Simulation summary

We ran rVV10 on SrSb4O6Br2 (I4/mmm) (-0.75% biaxial strain parallel to (001)) and found that its strain energy is 1.123 meV/atom and its mean in-plane stress (negative in compression) is -1.291 GPa.

We ran WC on Pb2CdSnS4 (P4mm) (+1% biaxial strain parallel to (001)) and found that its strain energy is 2.296 meV/atom and its mean in-plane stress (negative in compression) is 1.541 GPa.